DFT results

| crystal | case | functional | remark | homogeneous-switching coercive field from the path's steepest slope, forward [MV/cm] | intrinsic coercive field from the maximum slope of the switching path, backward [MV/cm] |
|---|---|---|---|---|---|
| polar orthorhombic (Pca21) Hf0.5Zr0.5O2 with Ge on 6.25% of the cation sites and uncompensated vacancies on 1.56% of the O sites | stress-free, one quasi-random Hf15Zr15Ge2O63 cell, uniform polarization reversal with the polar and spacer layers swapping roles | r2SCAN+rVV10 | this method missed its lab check; another path to the same state is lower; real films switch at far lower fields | 14.1 | 15.3 |
| wurtzite-structure AlN with 41.7% of its cation sites occupied by Sc | (0001) film, 0% biaxial strain, Al28Sc20N48 SQS cell, homogeneous polarization switching via the h-BN-like structure | r2SCAN | the same calculation in r2SCAN+rVV10 missed its lab check; real films switch at far lower fields | 18.8 | 19.0 |
| polar o-ZrO2 with 6.25% of the cations replaced by Gd and 1.56% of the O sites left vacant as compensation | (111) layer under equibiaxial strain of 0%, one Zr30Gd2O63 special quasi-random cell, domain-wall-free switching through Pbcm with oxygen displaced across the cation layers | r2SCAN | the same calculation in r2SCAN+rVV10 missed its lab check; real films switch at far lower fields | 16.0 | 14.8 |
| polar o-Hf0.5Zr0.5O2 with 6.25% of the cations replaced by Al and 1.56% of the O sites left vacant as compensation | film orientation (001), biaxial strain 0%, one Hf15Zr15Al2O63 SQS, switching path: uniform, via tetragonal | LDA | the same calculation in r2SCAN+rVV10 missed its lab check; the tetragonal structure is distorted; real films switch at far lower fields | 8.4 | 5.6 |
| polar orthorhombic (Pca21) HfO2 with Sc on 12.5% of the cation sites and Nb on 12.5% of the cation sites | stress-free, one quasi-random Hf24Sc4Nb4O64 cell, uniform polarization reversal with oxygen crossing the cation planes, through Pbcm | r2SCAN+rVV10 | this method missed its lab check; real films switch at far lower fields | 17.4 | 16.8 |
| Pca21-phase HfO2 with tin on 6.25% of its cation sites and charge-uncompensated vacancies on 3.12% of its O sites | stress-free, single Hf30Sn2O62 special quasirandom structure, collective polarization reversal through the Pbcm intermediate with oxygen crossing the cation planes | r2SCAN+rVV10 | this method missed its lab check; real films switch at far lower fields | 15.6 | 16.1 |
| wurtzite GaN with Be on 2.08% of the cation sites and O on 2.08% of the anion sites | stress-free, one quasi-random Ga47BeN47O cell, uniform polarization reversal through the layered hexagonal structure | LDA | the same calculation in r2SCAN+rVV10 missed its lab check; real films switch at far lower fields | 39.5 | 39.4 |
| polar o-ZrO2 with 3.12% of the cations replaced by Ba and 1.56% of the O sites left vacant as compensation | (001) layer under equibiaxial strain of -1%, one Zr31BaO63 special quasi-random cell, domain-wall-free switching through Pbcm with oxygen displaced across the cation layers | PBEsol | the same calculation in r2SCAN+rVV10 missed its lab check; real films switch at far lower fields | 17.2 | 15.7 |
| polar o-ZrO2 with 12.5% of the cations replaced by Cr and 3.12% of the O sites left vacant as compensation | stress-free boundary conditions, one quasirandom Zr28Cr4O62 simulation cell, whole-cell polarization switching that swaps polar and spacer layers | PBEsol | the same calculation in r2SCAN+rVV10 missed its lab check; real films switch at far lower fields | 13.5 | 9.0 |
| polar o-Hf0.5Zr0.5O2 with 6.25% of the cations replaced by Ga and 1.56% of the O sites left vacant as compensation | uniform switching with polar-spacer interchange, (001) film, ε_biax = +1%, one quasirandom Hf15Zr15Ga2O63 cell | r2SCAN+rVV10 | this method missed its lab check; real films switch at far lower fields | 23.0 | 16.0 |
| wurtzite-structure ZnO with 66.7% of its cation sites occupied by Mg | (0001) film, 0% biaxial strain, Mg32Zn16O48 SQS cell, homogeneous polarization switching via the h-BN-like structure | r2SCAN+rVV10 | this method missed its lab check; real films switch at far lower fields | 19.3 | 19.5 |
| orthorhombic Pca2₁ HfO2 | (111) film, 0% biaxial strain, homogeneous switching via the tetragonal phase | r2SCAN+rVV10 | this method missed its lab check; real films switch at far lower fields | 20.2 | 20.1 |
| HfO2 (polar orthorhombic, No. 29) doped with Lu and Ta on 3.12% and 3.12% of the cation sites respectively | stress-free boundary conditions, one quasirandom Hf30LuTaO64 simulation cell, whole-cell polarization switching that swaps polar and spacer layers | PBEsol | the same calculation in r2SCAN+rVV10 missed its lab check; another path to the same state is lower; real films switch at far lower fields | 15.4 | 15.9 |
| polar orthorhombic (Pca21) Hf0.5Zr0.5O2 with Sc on 6.25% of the cation sites and compensating vacancies on 1.56% of the O sites | (111) film at -3% biaxial strain, one quasi-random Hf15Zr15Sc2O63 cell, uniform polarization reversal with oxygen crossing the cation planes, through Pbcm | r2SCAN | the same calculation in r2SCAN+rVV10 missed its lab check; real films switch at far lower fields | 17.4 | 16.3 |
| Pca2₁ Hf0.5Zr0.5O2 with 6.25% Ge on the cation sites | (111) layer under equibiaxial strain of -1%, one Hf15Zr15Ge2O64 special quasi-random cell, domain-wall-free switching through Pbcm with oxygen displaced across the cation layers | r2SCAN | the same calculation in r2SCAN+rVV10 missed its lab check; real films switch at far lower fields | 18.7 | 19.2 |
| wurtzite-structure Al0.75Sc0.25N with 8.33% of its cation sites occupied by Y | (0001) film, 0% biaxial strain, Al32Sc12Y4N48 SQS cell, homogeneous polarization switching via the h-BN-like structure | PBEsol | the same calculation in r2SCAN+rVV10 missed its lab check; real films switch at far lower fields | 22.0 | 20.8 |
| wurtzite Al0.75Sc0.25N with Y on 16.7% of the cation sites | (0001) film at -3% biaxial strain, one quasi-random Al28Sc12Y8N48 cell, uniform polarization reversal through the layered hexagonal structure | PBEsol | the same calculation in r2SCAN+rVV10 missed its lab check; real films switch at far lower fields | 43.3 | 42.2 |
| La–Ti co-doped polar o-phase Hf0.5Zr0.5O2 (Pca2_1) with La on 6.25% and Ti on 3.12% of cation sites, compensated by vacancies on 1.56% of O sites | zero pressure, single Zr15Hf14La2TiO63 SQS realization, uniform (no nucleation or domain walls) switching through the tetragonal phase | LDA | the same calculation in r2SCAN+rVV10 missed its lab check; real films switch at far lower fields | 11.5 | 8.2 |
| wurtzite Al0.67Sc0.33N with Mg on 2.08% of the cation sites and Ti on 2.08% of the cation sites | stress-free, one quasi-random Al30Sc16TiMgN48 cell, uniform polarization reversal through the layered hexagonal structure | r2SCAN+rVV10 | this method missed its lab check; real films switch at far lower fields | 10.9 | 10.1 |
| polar o-Hf0.5Zr0.5O2 with 6.25% of the cations replaced by La and 1.56% of the O sites left vacant as compensation | (001) layer under equibiaxial strain of -3%, one Hf15Zr15La2O63 special quasi-random cell, domain-wall-free switching through Pbcm with oxygen displaced across the cation layers | r2SCAN | the same calculation in r2SCAN+rVV10 missed its lab check; real films switch at far lower fields | 19.2 | 17.0 |
| wurtzite AlN alloyed with Mg and Si at 25% and 25% of the cation sites, respectively | fully relaxed, one Al24Mg12Si12N48 SQS, uniform switching through the layered hexagonal (P6_3/mmc) structure | r2SCAN | the same calculation in r2SCAN+rVV10 missed its lab check; real films switch at far lower fields | 36.5 | 34.8 |
| HfO2 (polar orthorhombic, No. 29) doped with Nb on 3.12% of cation sites and N on 1.56% of anion sites | zero pressure, single Hf31NbO63N SQS realization, uniform (no nucleation or domain walls) switching through the tetragonal phase | PBEsol | the same calculation in r2SCAN+rVV10 missed its lab check; real films switch at far lower fields | 20.2 | 20.8 |
| wurtzite GaN with Zn on 12.5% of the cation sites and Mo on 4.17% of the cation sites | stress-free, one quasi-random Ga40Zn6Mo2N48 cell, uniform polarization reversal through the layered hexagonal structure | PBEsol | the same calculation in r2SCAN+rVV10 missed its lab check; real films switch at far lower fields | 28.7 | 29.3 |
| Gd–Ge co-doped polar o-phase Hf0.5Zr0.5O2 (Pca2_1) with Gd on 6.25% and Ge on 3.12% of cation sites, compensated by vacancies on 1.56% of O sites | stress-free boundary conditions, one quasirandom Zr15Hf14Gd2GeO63 simulation cell, whole-cell polarization switching that swaps polar and spacer layers | r2SCAN+rVV10 | this method missed its lab check; real films switch at far lower fields | 7.5 | 6.1 |